DFT results

DD-PBE0 predicts that interstitial H2 in low-density a-InGaZnO4 (5.53 g/cm³) (void-adjacent site average, EF = E_CBM, vs. H2(g)) (remark: a learned potential made the glass; not checked against measurements) has a formation energy of molecular H2 (q = 0) of 0.04 eV.

rev-vdW-DF2 gives CHCHCC(ads) on CoSi2(110) with Co/Si termination (remark: this method missed its lab check) a reaction energy of formation from gaseous CH4 and gaseous H2 of 5.44 eV.

rev-vdW-DF2 predicts that ScHCp2 adsorbed on Al/Sc-terminated Al3Sc(111) (remark: this method missed its lab check) has a formation energy relative to Sc(s), CH4(g) and H2(g) of 7.60 eV.

rev-vdW-DF2 gives CH3N(CH)CH2 on Ni(111) (remark: this method missed its lab check) a formation energy E_f with respect to gaseous CH4, NH3 and H2 of 2.95 eV.

r2SCAN+rVV10//rev-vdW-DF2 gives CHNH on Co(0001) (remark: the same calculation in rev-vdW-DF2 missed its lab check) a formation energy E_f with respect to gaseous CH4, NH3 and H2 of 1.25 eV.

RPBE//rev-vdW-DF2 predicts that NH2N on Ir(211) (remark: the same calculation in rev-vdW-DF2 missed its lab check) has a reaction energy of formation from gaseous NH3 and gaseous H2 of 1.16 eV.

HISS gives F on O's site in amorphous In-Ga-Zn oxide (In:Ga:Zn = 1:1:4) (at an O site originally bonded to Ga at 1.84 Å, Zn at 1.92 Å, In at 2.17 Å, Fermi level at the conduction band minimum, against ½F2 and ½O2) (remark: a learned potential made the glass; not checked against measurements; one site in one model) a defect formation energy, q = +1 of -0.77 eV and a defect formation energy, q = -1 of 0.04 eV.

HISS predicts that one added water molecule (whole or as two hydroxyls) in amorphous In-Ga oxide (In:Ga = 1:2) (at a site beside a void where it rests at charge 0 as two hydroxyls, with O bonded to Ga at 1.85 Å, Ga at 2.02 Å, and O bonded to Ga at 1.84 Å, Ga at 1.87 Å, Fermi level at the conduction band minimum, against water vapour) (remark: a learned potential made the glass; not checked against measurements, and a related check on crystals missed; without dispersion; one site in one model) has a defect formation energy, q = 0 of -1.81 eV.

r2SCAN+rVV10//rev-vdW-DF2 gives CHCN on Mo(110) (remark: the same calculation in rev-vdW-DF2 missed its lab check) a formation energy E_f with respect to gaseous CH4, NH3 and H2 of 1.79 eV.

optB88-vdW//rev-vdW-DF2 gives AlCpCl adsorbed on Al/Co-terminated CoAl(110) (remark: the same calculation in rev-vdW-DF2 missed its lab check) a formation energy referenced to solid Al and gas-phase CH4, HCl and H2 of 1.88 eV.

optB88-vdW//rev-vdW-DF2 gives CH3CCHCCH adsorbed on Co/Si-terminated CoSi(100) (remark: the same calculation in rev-vdW-DF2 missed its lab check) a reaction energy of formation from gaseous CH4 and gaseous H2 of 4.71 eV.

rev-vdW-DF2 gives RhO on Rh(111) (remark: this method missed its lab check) a formation energy relative to Rh(s), H2O(g) and H2(g) of 2.04 eV.